With DFT (r2SCAN), we obtain for Ta2TiMoSi4 in Pmm2, no. 25 (+1% uniaxial strain along [010], other dimensions held) a DOS within ~0.2 eV of EF of 0.393 states/eV per atom, an E_strain of 1.734 meV/atom and a uniaxial stress (tension positive) of 3.510 GPa.
Calculations on Sc5SbBi4 in I4/m, no. 87 with DFT-PBEsol yield a DOS within ~0.2 eV of EF of 0.204 states/eV per atom.
Calculations on BaAgGa3 in I4mm, no. 107 with TM (remark: doubtful: the cell isn't fully relaxed) yield a DOS within ~0.2 eV of EF of 0.420 states/eV per atom.
With TPSS, we obtain for layered perovskite Sr2MoO4 in I4/mmm a DOS within ~0.2 eV of EF of 0.356 states/eV per atom.
Calculations on Cu4RuAl5 in P4/mmm, no. 123 with SOGGA11 yield a DOS within ~0.2 eV of EF of 0.227 states/eV per atom.
With TPSS, we obtain for AgSn2Se3 in Immm, no. 71 a DOS within ~0.2 eV of EF of 0.351 states/eV per atom.
Calculations on RuCo2CuAl4 in R-3m, no. 166 with rSCAN yield a DOS within ~0.2 eV of EF of 0.696 states/eV per atom.
With hybrid DFT (HSE06), we obtain for Pt3Se4Te2 in Cm (at 4.5 GPa) a DOS within ~0.2 eV of EF of 0.211 states/eV per atom.
With DFT (r2SCAN), we obtain for VFe2Pt2 in C2/m (-1% uniaxial strain along [010]) (remark: doubtful) a DOS within ~0.2 eV of EF of 0.675 states/eV per atom, a spin polarization around the Fermi energy of -22.21 % and a maximum spin magnetic moment on a single atom of 3.000 μB.
With r²SCAN+SOC, we obtain for Ta2CrFeRu2 in C2/m, no. 12 (+4.5% uniaxial strain along [100]) (remark: doubtful) a DOS within ~0.2 eV of EF of 1.048 states/eV per atom, a maximum spin magnetic moment on a single atom of 2.538 μB and a max. abs. orbital moment on a single atom of 0.081 μB.
Calculations on Ta2Ru5Co in P4/mmm, no. 123 (-3% biaxial strain in the (100) plane) with DFT-PBEsol yield a DOS within ~0.2 eV of EF of 1.084 states/eV per atom, an E_strain of 31.71 meV/atom and an average in-plane stress (σxx + σyy)/2 (tensile > 0) of -12.26 GPa.
Calculations on NbTaGe in I4/mmm, no. 139 with DFT (r2SCAN) yield a DOS within ~0.2 eV of EF of 0.511 states/eV per atom.